anatase TiO2 (I41/amd), -3% biaxial strain in the (001) plane | WC | energy relative to the unstrained cell 17.86 meV/atom | mean in-plane stress, positive in tension -8.021 GPa
VMo2PtS8 (P2/m) | PBEsol+DMFT | largest lasting moment of a d shell in the paramagnet 1.072 μB | largest instantaneous moment of a d shell 1.971 μB | mass enhancement of the quasiparticles 1.900
MgCu2SiTe3S (Pc) | hybrid DFT (HSE06) | theoretical band gap 1.73 eV
CaK2Se2 (P-3m1, trigonal), -0.8% (10-10) biaxial strain | DFT (r2SCAN) | theoretical smallest direct gap 2.705 eV
ordered In0.5Ga1.5O3 (Cm, monoclinic) | DFT-PBEsol (remark: doubtful) | hole mass (harmonic mean over directions) 1.537 m_e
Sb2Ga3As5 (Imm2, orthorhombic) | hybrid DFT (HSE06) | theoretical smallest direct gap 1.748 eV
NpAsS (P4/nmm, tetragonal), +0.5% (001) biaxial strain | DFT-PBEsol | strain normal to the (001) plane -0.188 %
InGaB2As4 (P1), +1.5% biaxial strain in the (001) plane, other dimensions held | evGW0@r2SCAN | theoretical smallest direct gap 0.518 eV